DFT results

compound  space group  method  result
Ru3Ga2Ge  Cmmm  DFT (r2SCAN)  DOS at the Fermi level 0.68 per eV per atom
intermetallic Sc2AuZn  P4/mmm  DFT (r2SCAN)  bandwidth of hyperbolic dispersion 0.00 eV; average interband contribution to Im(ε) in the 800–2500 nm range 37